Simulation summary

SrNiTiP₃O₁₂ in R3 was studied in r²SCAN+U shifted to the HSE06 gap, where its refractive index extrapolated to infinite wavelength equals 2.62, its ion-clamped dielectric constant equals 6.85, its refractive index at 589 nm equals 1.02, its optical anisotropy Δn in the long-wavelength limit equals 0.119, its 589 nm birefringence equals 0.028 and its photon energy hν at the 1 per micron onset of direct absorption equals 1.10 eV. Within r²SCAN shifted to the HSE06 gap, Sc₃O₄I in Cmcm is found to have a refractive index extrapolated to infinite wavelength of 2.16, an ion-clamped dielectric constant of 4.68, a refractive index at 589 nm of 2.22, an optical anisotropy Δn in the long-wavelength limit of 0.028, a 589 nm birefringence of 0.033 and a constringence of 27. Bi3GaO6 in P21/c was studied in r²SCAN shifted to the HSE06 gap + SOC, where its refractive index extrapolated to infinite wavelength equals 2.61, its ion-clamped dielectric constant equals 6.79, its refractive index at 589 nm equals 2.81, its optical anisotropy Δn in the long-wavelength limit equals 0.025, its 589 nm birefringence equals 0.026 and its constringence equals 8.5. Within r²SCAN shifted to the HSE06 gap, HgCu₂GeSeS₃ in Cm is found to have a refractive index extrapolated to infinite wavelength of 3.06, an ion-clamped dielectric constant of 9.34, a refractive index at 589 nm of 3.30, an optical anisotropy Δn in the long-wavelength limit of 0.124, a 589 nm birefringence of 0.153 and a photon energy hν at the 1 per micron onset of direct absorption of 0.96 eV. Within r²SCAN+U+rVV10 shifted to the HSE06 gap, MnCaCs₂I₆ in P-3m1 is found to have a refractive index extrapolated to infinite wavelength of 1.94, an ion-clamped dielectric constant of 3.74, a refractive index at 589 nm of 2.00, an optical anisotropy Δn in the long-wavelength limit of 0.001, a 589 nm birefringence of 0.001 and a constringence of 22. Within r²SCAN+rVV10 shifted to the HSE06 gap, Tl2UBr5Cl in I4mm is found to have a refractive index extrapolated to infinite wavelength of 1.91, an ion-clamped dielectric constant of 3.65, a refractive index at 589 nm of 1.95, an optical anisotropy Δn in the long-wavelength limit of 0.004, a 589 nm birefringence of 0.005 and a constringence of 32. Within r²SCAN+rVV10 shifted to the HSE06 gap, CaH₄P₂O₄ in C2/c is found to have a refractive index extrapolated to infinite wavelength of 1.60, an ion-clamped dielectric constant of 2.56, a refractive index at 589 nm of 1.61, an optical anisotropy Δn in the long-wavelength limit of 0.054, a 589 nm birefringence of 0.055 and a constringence of 58. NpBi₂Tl₂S₆ in C2/m was studied in r²SCAN+rVV10 shifted to the HSE06 gap, where its refractive index extrapolated to infinite wavelength equals 2.81, its ion-clamped dielectric constant equals 7.91, its refractive index at 589 nm equals 3.10, its optical anisotropy Δn in the long-wavelength limit equals 0.135, its 589 nm birefringence equals 0.178 and its photon energy hν at the 1 per micron onset of direct absorption equals 2.37 eV. Within r²SCAN+rVV10 shifted to the HSE06 gap, Mg₃O₅H₄ in P-3m1 is found to have a refractive index extrapolated to infinite wavelength of 1.58, an ion-clamped dielectric constant of 2.51, a refractive index at 589 nm of 1.60, an optical anisotropy Δn in the long-wavelength limit of 0.034, a 589 nm birefringence of 0.032 and a constringence of 68. Measurements on BaMgC2O6 (norsethite) find a refractive index of 1.519 (at 589 nm, along c). Within r²SCAN shifted to the HSE06 gap, BaMgC₂O₆ in R-3 is found to have a refractive index extrapolated to infinite wavelength of 1.64, an ion-clamped dielectric constant of 2.70, a refractive index at 589 nm of 1.66, an optical anisotropy Δn in the long-wavelength limit of 0.163, a 589 nm birefringence of 0.171 and a constringence of 69. HgTlKF₆ in P312 was studied in r²SCAN shifted to the HSE06 gap, where its refractive index extrapolated to infinite wavelength equals 1.53, its ion-clamped dielectric constant equals 2.33, its refractive index at 589 nm equals 1.54, its optical anisotropy Δn in the long-wavelength limit equals 0.047, its 589 nm birefringence equals 0.051 and its constringence equals 41. Sr2P2S6·10H2O in P-1 was studied in r²SCAN+rVV10 shifted to the HSE06 gap, where its refractive index extrapolated to infinite wavelength equals 1.85, its ion-clamped dielectric constant equals 3.43, its refractive index at 589 nm equals 1.90, its optical anisotropy Δn in the long-wavelength limit equals 0.066, its 589 nm birefringence equals 0.070 and its constringence equals 27. Within r²SCAN+U+rVV10 shifted to the HSE06 gap, C₂H₉N₂O₅PTi in P2₁/c is found to have a refractive index extrapolated to infinite wavelength of 1.77, an ion-clamped dielectric constant of 3.12, a refractive index at 589 nm of 1.80, an optical anisotropy Δn in the long-wavelength limit of 0.151, a 589 nm birefringence of 0.173 and a constringence of 33. Within r²SCAN shifted to the HSE06 gap, ordered Sr₀.₇₅Ca₀.₂₅SnO₃ in Pm is found to have a refractive index extrapolated to infinite wavelength of 1.93, an ion-clamped dielectric constant of 3.71, a refractive index at 589 nm of 1.96, an optical anisotropy Δn in the long-wavelength limit of 0.009, a 589 nm birefringence of 0.010 and a constringence of 33. HgK₂F₄ in Fdd2 was studied in r²SCAN shifted to the HSE06 gap, where its refractive index extrapolated to infinite wavelength equals 1.58, its ion-clamped dielectric constant equals 2.49, its refractive index at 589 nm equals 1.60, its optical anisotropy Δn in the long-wavelength limit equals 0.052, its 589 nm birefringence equals 0.056 and its constringence equals 44. Within r²SCAN+U shifted to the HSE06 gap, V₄FeNiO₁₂ in C2 is found to have a refractive index extrapolated to infinite wavelength of 2.21, an ion-clamped dielectric constant of 4.90, a refractive index at 589 nm of 2.22, an optical anisotropy Δn in the long-wavelength limit of 0.161, a 589 nm birefringence of 0.168 and a photon energy hν at the 1 per micron onset of direct absorption of 1.82 eV.